{"compound": "MgTe", "space_group": "P42/mnm", "system": "(100) surface, 7.8 Å film", "method": "r²SCAN", "CBM depth below vacuum [eV]": 2.9}
{"compound": "MgCrO3", "space_group": "R-3", "system": "(10-11) surface plane, d_slab = 8.2 Å", "method": "r²SCAN", "CBM depth below vacuum [eV]": 4.4}
{"compound": "Ag2HgGeS3Se", "space_group": "Cm", "system": "(010) surface, 4.0 Å film", "method": "HSE", "CBM depth below vacuum [eV]": 3.7}
{"compound": "aluminium oxide (Al2O3)", "space_group": "P6_3/mmc", "system": "(10-10) surface plane, d_slab = 7.8 Å", "method": "r²SCAN+D3(BJ)", "CBM depth below vacuum [eV]": 3.1, "experiment": "Al2O3 (amorphous): electron affinity 3 eV"}
{"compound": "RbLiZnO2", "space_group": "I-4m2", "system": "(100) surface plane, d_slab = 7.0 Å", "method": "HSE", "CBM depth below vacuum [eV]": 2.0}
{"compound": "Ga2STe2", "space_group": "Imm2", "system": "(100) surface plane, d_slab = 12.3 Å", "method": "SG4", "CBM depth below vacuum [eV]": 3.8}
{"compound": "Sn2Ge3Te5", "space_group": "Cm", "system": "(010) surface plane, d_slab = 6.4 Å", "method": "GGA-PBEsol", "CBM depth below vacuum [eV]": 4.3}
{"compound": "Hf3TiS2Se6", "space_group": "C2/m", "system": "nanosheet, 2 layers thick", "method": "rVV10", "CBM depth below vacuum [eV]": 5.5}
{"compound": "RbCuO2", "space_group": "Cmcm", "system": "(100) surface plane, d_slab = 12.1 Å", "method": "vdW-DF3-opt2", "CBM depth below vacuum [eV]": 3.2}
{"compound": "SnGe4C", "space_group": "I-4m2", "system": "(100) surface, 5.7 Å film, hydrogen-capped", "method": "r²SCAN", "CBM depth below vacuum [eV]": 3.9}
{"compound": "Hg4ZnS5", "space_group": "I-4m2", "system": "(100) surface plane, d_slab = 4.1 Å", "method": "SOGGA", "CBM depth below vacuum [eV]": 4.1}
{"compound": "Cs2TiF4Cl2", "space_group": "C2/m", "system": "(010) surface plane, d_slab = 10.3 Å", "method": "GGA-PBEsol", "CBM depth below vacuum [eV]": 3.8}